* PdRu6Sn4 intermetallic in P3m1, at 6 gigapascals: r2SCAN meta-GGA net magnetic moment μ 0.32 μB per atom
* CsKUBr6 in F-43m, +1.5% biaxial strain in the (111) plane: r²SCAN-L net magnetic moment μ 0.22 μB per atom
* PrIrSi (praseodymium iridium silicide) in P4/nmm: PBEsol+SOC net magnetic moment μ 0.74 μB per atom
* MnGaGe (manganese gallium germanide) in P4/nmm, spins antiparallel between neighbouring (100) planes: DFT (PBEsol) net magnetic moment μ 0.00 μB per atom; vs experimental value: MnGaGe (Cu2Sb type, P4/nmm): saturation moment per atom = 0.553 μB
* CrNiF6 (chromium nickel fluoride) in R-3, -1% equibiaxial strain in (0001): LDA+U net magnetic moment μ 0.00 μB per atom
* Sr2RuAlO6 (strontium ruthenium aluminum oxide) in Fm-3m: BLYP (remark: not the ground state) net magnetic moment μ 0.24 μB per atom
* LaCrH6 (lanthanum chromium hydride) in R-3m: DFT (PBEsol) net magnetic moment μ 0.00 μB per atom
* TaWMo2Co12 intermetallic in P-6m2, +2% equibiaxial strain in (0001): DFT (PBEsol) net magnetic moment μ 0.16 μB per atom
* UIr2Ge2 (uranium iridium germanide) in I4/mmm, +2% equibiaxial strain in (001): optB86b-vdW (remark: not the ground state) net magnetic moment μ 0.44 μB per atom
* FePd3Ni4 in I4/mmm: HISS net magnetic moment μ 0.95 μB per atom
* Ti5Co4Pt intermetallic in P4/mmm: optB86b-vdW net magnetic moment μ 0.11 μB per atom
* rosiaite-type nickel antimonate, at 3 gigapascals: DFT-LDA net magnetic moment μ 0.22 μB per atom